DFT results

DD-PBE0 run on ordered Mg0.25Hg0.25Zn0.25Cd0.25Te (Cm) finished: calculated band-gap energy = 1.28 eV
PBEsol run on CsRbLi3Br5 (Cm) finished: calculated band-gap energy = 4.35 eV
GW (G0W0 from PBE) run on Al3BN2P2 (P-4m2), +2.4% biaxial strain in the (001) plane, other dimensions held finished: calculated band-gap energy = 1.46 eV
GW (G0W0 from HSE06) run on ScRbSe2 (P-3m1), on the lattice of KScSe2 finished: calculated band-gap energy = 3.24 eV